Computed values

r2SCAN meta-GGA predicts that amorphous W0.64Ta0.36 (remark: a learned potential made the glass; some cells are partly ordered) has a harmonic specific heat at 500 K of 0.135 J/(g K) and a harmonic specific heat at 600 K of 0.135 J/(g K). r2SCAN meta-GGA gives amorphous Fe78B13Co9 (remark: a learned potential made the glass; some cells are partly ordered) a harmonic specific heat at 500 K of 0.472 J/(g K) and a harmonic specific heat at 600 K of 0.479 J/(g K).